Simulation summary

1. monoclinic Al6Ag5 [#12], point defect Cd_Al (next to 2 Ag and 10 Al), on 1 of 18 sublattice sites: r2SCAN+SOC D(E) averaged from about 0.4 eV below to about 0.4 eV above EF 0.289 states/eV per atom
2. orthorhombic Ni2Ti3Si3 [#63]: LDA D(E) averaged from about 0.4 eV below to about 0.4 eV above EF 0.672 states/eV per atom